DFT results

Crystal  System  Theory  Remark  Initial-state part of the Ga 2p shift (relative to the mean line inside the amorphous In3GaZn2O8 without the defect) [eV]  Final-state (screening) part of the Ga 2p shift (relative to the mean line inside the amorphous In3GaZn2O8 without the defect) [eV]
all-amorphous Al2O3-on-In3GaZn2O8 stack  Ga atom (bonded to 5 O at 1.84 to 2.11 Å; 3.0 Å from the defect's centre; at the interface) at an O vacancy with added N (charge +3; spin moment 2 μB; 1.1 Å into the amorphous In3GaZn2O8 from the interface) in a stack  PBEsol ΔSCF on HSE06 geometries  atoms' shifts narrowly missed their lab check; one small model of the interface; includes a wider rearrangement of the stack; atoms move off their sites  0.90  0.14